DFT results

r²SCAN+rVV10 run on antipolar orthorhombic Pbca ZrO2 with a magnesium cation fraction of 3.12% and a compensating oxygen-vacancy concentration of 1.56% of O sites, -2% biaxial strain relative to the polar phase's (001) plane, lowest-energy orientation for this phase, one Zr31MgO63 SQS cell finished: effective coordination number of Mg = 5.8, mean bond length of Mg = 2.131 Å, effective coordination number of Zr = 6.7, mean bond length of Zr = 2.145 Å, effective coordination number of O = 3.4, mean bond length of O = 2.142 Å